the reaction H2O* → OH* + H* on Ru(10-15) precovered with 0.6 cymene per nm², 1.69 nm² cell, cymene: p-cymene by harmonic transition-state theory on rev-vdW-DF2 (remark: this method missed its lab check on clean surfaces' barriers; the search may have missed a lower arrangement of the layer; any barrier to entering the layer is left out) => log10 of the reactive sticking coefficient at 300 °C, neglecting site blocking by the layer -0.5
elementary step (CH₃)₂NNH₂* → CH₃N(CH₂)NH₂* + H* on N(CH₃)₂-covered Mo(110) with 4.5 preadsorbed N(CH₃)₂ per nm², 1.12 nm² cell by harmonic transition-state theory on RPBE//rev-vdW-DF2 (remark: the barrier may be too high, as the path starts above the reactants' lowest state; the layer rearranges into a higher form than its reference, and a lower one may exist; may be too fast, as any rise to the separated fragments isn't counted) => log10 of the reactive sticking coefficient at 300 °C, neglecting site blocking by the layer -24.7
the reaction Rh(EtCp)(cod)* → Rh(cod)* + (EtCp)* on Rh(211) precovered with 7.9 NH per nm², 1.78 nm² cell, cod: 1,5-cyclooctadiene by harmonic transition-state theory on rev-vdW-DF2 (remark: this method missed its lab check on clean surfaces' barriers; any barrier to entering the layer is left out; only an estimate, as no saddle converged; may be too fast, as any rise to the separated fragments isn't counted) => log10 of the reactive sticking coefficient at 300 °C, neglecting site blocking by the layer -7.2
the reaction NH3* → NH2* + H* on Ir(111) precovered with 1.2 (Cp) per nm², 1.61 nm² cell by harmonic transition-state theory on rev-vdW-DF2 (remark: this method missed its lab check on clean surfaces' barriers; any barrier to entering the layer is left out) => log10 of the reactive sticking coefficient at 300 °C, neglecting site blocking by the layer -3.8